{"formula": "trigonal In2TeSe", "sg": "P-3m1", "xc": "rMS-RPBEl", "conduction-band effective mass [m₀]": 0.09}
{"formula": "orthorhombic BaSr2Pd", "sg": "Cmcm", "case": "point defect Hf(Sr), 1 of 12 replaced", "xc": "MS1", "mean density of states in a window of roughly ±0.4 eV centred on E_F [states/eV per atom]": 0.877}
{"formula": "tetragonal AgAlSe2", "sg": "P-4m2", "case": "point defect Cd(Ag), 1 of 8 replaced", "xc": "r2SCAN+rVV10", "substitution energy [eV]": 0.73}
{"formula": "monoclinic InAlSeS", "sg": "Cm", "xc": "r2SCAN meta-GGA", "mean separation ⟨d⟩ between sulfur and its 2 closest neighbors [Å]": 2.247, "mean separation ⟨d⟩ between selenium and its 2 closest neighbors [Å]": 2.382}
{"formula": "CaNiPN", "case": "thin film exposing the (100) face, slab thickness of about 7 Å, indexed in the ordered cell, Ca atoms nearest the surface replaced with Pb", "xc": "DFT (PBEsol)", "mean nearest-neighbor separation [Å]": 1.937, "thickness d from the bottommost to the topmost atom [Å]": 5.715, "nearest-neighbour separation between a substitutional atom and the host film [Å]": 2.217}
{"formula": "monoclinic CaFeO2Cl(100) slab", "sg": "C2/m", "case": "4.7 Å thin film", "xc": "HSE06 hybrid DFT", "remark": "not the ground state; doubtful: it includes the strain energy of another functional's geometry", "surface energy per unit area [J/m^2]": 0.87}
{"formula": "hexagonal LaIr3Zn2", "sg": "P6/mmm", "case": "neutral point defect V(Ir), 36-atom host supercell, chemical potentials taken from the elemental phases", "xc": "DFT (PBEsol)", "E_f [eV]": 1.13}
{"formula": "orthorhombic YSc4AlN6", "sg": "Pmm2", "case": "neutral point defect V(Y), 48-atom host supercell, chemical potentials taken from the elemental phases", "xc": "HSE06 hybrid DFT", "remark": "doubtful: it includes the strain energy of another functional's geometry", "E_f [eV]": 9.94}
{"formula": "La3Co2Si2N3", "sg": "I4/mmm", "case": "(100) surface, 7.5 Å film", "xc": "optPBE-vdW", "mean density of states in a window of roughly ±0.2 eV centred on E_F [states/eV per atom]": 0.384}
{"formula": "tetragonal EuRhAl4Si2", "sg": "P4/mmm", "case": "point defect Pd(Rh), 1 of 4 replaced", "xc": "HSE06 hybrid DFT", "mean density of states in a window of roughly ±0.4 eV centred on E_F [states/eV per atom]": 0.198, "spin polarisation in the vicinity of the Fermi level [%]": 4.88, "total spin magnetic moment of the cell [μ_B]": 27.81, "maximum spin magnetic moment on a single atom [μ_B]": 6.922}
{"formula": "Pd5Ge", "sg": "C2/m", "case": "(110) surface, 8.9 Å film", "xc": "r2SCAN meta-GGA", "surface energy per unit area [J/m^2]": 1.43}
{"formula": "orthorhombic WPd7Pt", "sg": "Imm2", "xc": "PET-OMAD-S (machine-learned potential)", "G_VRH [GPa]": 77.76, "VRH Young's modulus [GPa]": 208.6, "highest Γ-point phonon frequency of the simulation cell [cm⁻¹]": 222.5, "mixing energy relative to WPt8 and WPd8 in the I4/mmm structure [meV per atom]": -6.245, "Poisson's ratio (Voigt–Reuss–Hill average)": 0.341, "longitudinal wave velocity of the polycrystalline aggregate [km/s]": 4.764}
{"formula": "trigonal IrSn", "sg": "P-3m1", "xc": "BEEF-vdW", "mean density of states in a window of roughly ±0.4 eV centred on E_F [states/eV per atom]": 0.423}
{"formula": "orthorhombic Ga2BiSbO8(100) slab", "sg": "Cmmm", "case": "9.7 Å thin film", "xc": "DFT (PBEsol)", "surface energy per unit area [J/m^2]": 1.62}
{"formula": "tetragonal BaSr2Ca3", "sg": "P4/mmm", "xc": "r2SCAN+SOC", "mean density of states in a window of roughly ±0.4 eV centred on E_F [states/eV per atom]": 1.411}
{"formula": "monoclinic Fe2Co3Ni2(100) slab", "sg": "C2/m", "case": "11.5 Å thin film", "xc": "DFT (PBEsol)", "net spin moment [μB/atom]": 1.66}
{"formula": "orthorhombic Ru2Cl5I", "sg": "Amm2", "case": "point defect Mn(Ru), 1 of 8 replaced", "xc": "rVV10", "remark": "doubtful", "substitution energy [eV]": -1.42}
{"formula": "monoclinic Sr2N2Cl(010) slab", "sg": "C2/c", "case": "6.1 Å thin film", "xc": "HSE06 hybrid DFT", "mean density of states in a window of roughly ±0.2 eV centred on E_F [states/eV per atom]": 0.278}
{"formula": "tetragonal Au2Cu2Sn(100) slab", "sg": "P4/mbm", "case": "13.8 Å thin film", "xc": "HSE06 hybrid DFT", "remark": "doubtful: it includes the strain energy of another functional's geometry", "surface energy per unit area [J/m^2]": 0.90}
{"formula": "cubic TiRh7", "sg": "Fm-3m", "case": "point defect Mg(Ti), 1 of 4 replaced", "xc": "r2SCAN-L", "remark": "doubtful: it includes the strain energy of another functional's geometry", "substitution energy [eV]": 1.10}
{"formula": "AgAu5Cu10", "sg": "Immm", "xc": "PET-MAD-S 1.6 (machine-learned potential)", "G_VRH [GPa]": 43.11, "VRH Young's modulus [GPa]": 116.5, "highest Γ-point phonon frequency of the simulation cell [cm⁻¹]": 203.6, "mixing energy relative to Au3Cu5 and Ag3Cu5 in the Cmmm structure [meV per atom]": -6.465, "Poisson's ratio (Voigt–Reuss–Hill average)": 0.352, "longitudinal wave velocity of the polycrystalline aggregate [km/s]": 3.819}
{"formula": "monoclinic Hf4Zr3N8", "sg": "C2/m", "case": "point defect W(Zr) (site 2 of 2), 1 of 6 replaced", "xc": "rev-vdW-DF2", "mean density of states in a window of roughly ±0.4 eV centred on E_F [states/eV per atom]": 0.241}
{"formula": "trigonal ZrP2O6F2", "sg": "P-3m1", "case": "two-dimensional structure, 1L", "xc": "HSEsol", "computed bandgap energy [eV]": 6.07}
{"formula": "orthorhombic CaAu2Zn5", "sg": "Immm", "case": "neutral point defect N(i), 24-atom host supercell, chemical potentials taken from the elemental phases", "xc": "PET-OMat-S (machine-learned potential)", "remark": "doubtful", "E_f [eV]": 0.77}
{"formula": "orthorhombic Cs2LiSb", "sg": "Cmcm", "xc": "PET-MAD-S 1.6 (machine-learned potential)", "Debye temperature from elastic wave velocities [K]": 117.9}
{"formula": "orthorhombic K2CuSb", "sg": "Cmcm", "xc": "r2SCAN meta-GGA", "unit-cell parameter a [Å]": 10.53, "lattice constant b [Å]": 7.927, "unit-cell parameter c [Å]": 6.231}
{"formula": "orthorhombic ZnGeO3(100) slab", "sg": "Pnma", "case": "10.1 Å thin film", "xc": "HSE12s", "electron affinity χ [eV]": 4.18}
{"formula": "orthorhombic Ca4N2Se", "sg": "Cmcm", "case": "point defect Br(Se), 1 of 4 replaced", "xc": "r2SCAN meta-GGA", "unit-cell parameter a [Å]": 3.729, "lattice constant b [Å]": 12.25, "unit-cell parameter c [Å]": 12.28, "avg. dopant–NN distance (8 neighbors) [Å]": 3.165, "change in cell volume per atom [%]": 0.933}
{"formula": "hexagonal Ti2GaN", "sg": "P63/mmc", "case": "point defect Mo(Ti), 1 of 16 replaced", "xc": "rev-vdW-DF2", "remark": "doubtful: it includes the strain energy of another functional's geometry", "substitution energy [eV]": 1.85}
{"formula": "hexagonal TaMo2SnS8", "sg": "P-6m2", "case": "neutral point defect V(Mo), 36 atoms per supercell", "xc": "DFT-LDA", "mean density of states in a window of roughly ±0.4 eV centred on E_F [states/eV per atom]": 0.288}
{"formula": "trigonal Ti4Ga2CN", "sg": "P-3m1", "case": "point defect Pb(Ti) (next to 3 C), 1 of 16 replaced", "xc": "HSE06 hybrid DFT", "remark": "doubtful: it includes the strain energy of another functional's geometry", "substitution energy [eV]": 5.81}
{"formula": "tetragonal VGeSb(100) slab", "sg": "P4/nmm", "case": "3.6 Å thin film", "xc": "HSEsol", "remark": "doubtful", "electron affinity χ [eV]": 4.12}